r2SCAN meta-GGA predicts that Mg2Pt3Ga2 (R-3m) has a Pt 5d PDOS at EF (states/eV/Pt atom) of 0.14, a Ga 4s PDOS at EF (states/eV/Ga atom) of 0.039 and a Ga 4p PDOS at EF (states/eV/Ga atom) of 0.27. r2SCAN meta-GGA predicts that SrMg2 (Imma) has a Sr 4d PDOS at EF (states/eV/Sr atom) of 0.92. r²SCAN+rVV10 gives TaIrTe4 (Pmn21) an Ir 5d PDOS at EF (states/eV/Ir atom) of 0.035, a Ta 5d PDOS at EF (states/eV/Ta atom) of 0.40, a Te 5s PDOS at EF (states/eV/Te atom) of 0.002 and a Te 5p PDOS at EF (states/eV/Te atom) of 0.11. r²SCAN+rVV10 gives CuSnSb2 (I-42d) a Cu 3d PDOS at EF (states/eV/Cu atom) of 0.28, a Sn 5s PDOS at EF (states/eV/Sn atom) of 0.025, a Sn 5p PDOS at EF (states/eV/Sn atom) of 0.23, a Sb 5s PDOS at EF (states/eV/Sb atom) of 0.029 and a Sb 5p PDOS at EF (states/eV/Sb atom) of 0.70. r2SCAN meta-GGA gives BaPdZn2 (R-3m) a Ba 5d PDOS at EF (states/eV/Ba atom) of 0.97, a Pd 4d PDOS at EF (states/eV/Pd atom) of 0.13 and a Zn 3d PDOS at EF (states/eV/Zn atom) of 0.008. r2SCAN meta-GGA predicts that Ir2In9 (P21/c) has an Ir 5d PDOS at EF (states/eV/Ir atom) of 0.26, an In 5s PDOS at EF (states/eV/In atom) of 0.062 and an In 5p PDOS at EF (states/eV/In atom) of 0.19. r2SCAN meta-GGA predicts that Rh2ZnGa (P4/mmm) has a Rh 4d PDOS at EF (states/eV/Rh atom) of 0.40, a Zn 3d PDOS at EF (states/eV/Zn atom) of 0.012, a Ga 4s PDOS at EF (states/eV/Ga atom) of 0.015 and a Ga 4p PDOS at EF (states/eV/Ga atom) of 0.11. r2SCAN meta-GGA predicts that VFe3 (Fm-3m) has a V 3d PDOS at EF (states/eV/V atom) of 0.60 and a Fe 3d PDOS at EF (states/eV/Fe atom) of 0.30. r2SCAN meta-GGA predicts that Sr8AuGa2 (Cm) has a Sr 4d PDOS at EF (states/eV/Sr atom) of 0.49, an Au 5d PDOS at EF (states/eV/Au atom) of 0.023, a Ga 4s PDOS at EF (states/eV/Ga atom) of 0.017 and a Ga 4p PDOS at EF (states/eV/Ga atom) of 0.83. r²SCAN+rVV10 predicts that Y8Ge3Se3S (R-3m) has an Y 4d PDOS at EF (states/eV/Y atom) of 0.53, a Ge 4s PDOS at EF (states/eV/Ge atom) of 0.001, a Ge 4p PDOS at EF (states/eV/Ge atom) of 0.11, a Se 4p PDOS at EF (states/eV/Se atom) of 0.046 and a S 3p PDOS at EF (states/eV/S atom) of 0.017. r2SCAN meta-GGA predicts that Nb5Pd4Pt (P4/mmm) has a Nb 4d PDOS at EF (states/eV/Nb atom) of 0.97, a Pd 4d PDOS at EF (states/eV/Pd atom) of 0.31 and a Pt 5d PDOS at EF (states/eV/Pt atom) of 0.38. r2SCAN meta-GGA gives Ba2AgZn3Ga4 (P-4m2) a Ba 5d PDOS at EF (states/eV/Ba atom) of 0.69, an Ag 4d PDOS at EF (states/eV/Ag atom) of 0.090, a Zn 3d PDOS at EF (states/eV/Zn atom) of 0.014, a Ga 4s PDOS at EF (states/eV/Ga atom) of 0.055 and a Ga 4p PDOS at EF (states/eV/Ga atom) of 0.67.